Simulation summary

Y3ScSi6Ge6 (Cm) by r2SCAN meta-GGA -> density of electronic states g(E) within roughly 0.4 eV on either side of the Fermi level 0.328 states/eV per atom, isotropic shear modulus μ (Hill approximation) 62.41 GPa, polycrystalline Young's modulus (Hill) 150.9 GPa, enthalpy of mixing ΔH_mix from the C2/m end members Y2Si3Ge3 and Sc2Si3Ge3 5.802 meV per atom, Poisson's ratio from the Hill-averaged bulk and shear moduli 0.209, longitudinal acoustic velocity (polycrystalline average) 5.870 km/s
LaLuRh5B4 (Fmm2) by GGA-PBEsol -> density of electronic states g(E) within roughly 0.4 eV on either side of the Fermi level 0.330 states/eV per atom, isotropic shear modulus μ (Hill approximation) 88.99 GPa, polycrystalline Young's modulus (Hill) 232.2 GPa, highest Gamma-point phonon wavenumber of the calculated cell 750.3 cm-1, enthalpy of mixing ΔH_mix from the Fmmm end members La2Rh5B4 and Lu2Rh5B4 15.54 meV per atom, Poisson's ratio from the Hill-averaged bulk and shear moduli 0.305
tetragonal Sr5BiAs2 (I4/mcm, tetragonal), neutral Sr-site vacancy (V_Sr) (4-fold site), 32-site supercell by HSE06 hybrid DFT -> density of electronic states g(E) within roughly 0.4 eV on either side of the Fermi level 0.232 states/eV per atom
hexagonal NbMoSe2Te2 (P-6m2, hexagonal), substitutional Ta impurity at the Nb site (Ta_Nb), 1/4 substitution by r2SCAN+rVV10 (remark: doubtful: the cells may differ in a second way, such as a distortion that only some of them made, so their differences needn't come from the stated change) -> density of electronic states g(E) within roughly 0.4 eV on either side of the Fermi level 0.556 states/eV per atom